First-principles data

Task: estimate the r2SCAN+SOC result for IrLaSi$_3$ in I4mm, No. 107 (ε$_{biax}$ = -2% in the (001) plane).
Answer: electronic density of states near the Fermi level (within about 0.2 eV) 0.276 states/eV per atom, strain energy 11.08 meV per atom and average in-plane stress (σ$_{xx}$ + σ$_{yy}$)/2 (tensile > 0) -5.029 GPa